{"compound": "NiPd₂IrGe₄", "space_group": "Pm, #6", "method": "GGA-PBEsol", "average distance from the Ir site to its 10 nearest neighbors [Å]": 2.691}
{"compound": "NiPdIr₂Si₄", "space_group": "Pm, #6", "method": "GGA-PBE", "average distance from the Ir site to its 10 nearest neighbors [Å]": 2.622}
{"compound": "Pd2Ir2GeSi3", "space_group": "Pm", "method": "GGA-PBE", "average distance from the Ir site to its 10 nearest neighbors [Å]": 2.655}
{"compound": "Ir3NiGe2Si2", "space_group": "Pm", "method": "GGA-PBEsol", "average distance from the Ir site to its 10 nearest neighbors [Å]": 2.650}
{"compound": "Ir2Ni2SiGe3", "space_group": "Pm", "method": "GGA-PBEsol", "average distance from the Ir site to its 10 nearest neighbors [Å]": 2.632}
{"compound": "Ir₃PtGeSi₃", "space_group": "Pm, #6", "method": "GGA-PBEsol", "average distance from the Ir site to its 10 nearest neighbors [Å]": 2.656}
{"compound": "Ni₂PdIrGe₄", "space_group": "Pm, #6", "method": "DFT-LDA", "average distance from the Ir site to its 10 nearest neighbors [Å]": 2.636}
{"compound": "ordered IrGe₀.₅Si₀.₅", "space_group": "P2₁/m, #11", "method": "GGA-PBEsol", "average distance from the Ir site to its 10 nearest neighbors [Å]": 2.678}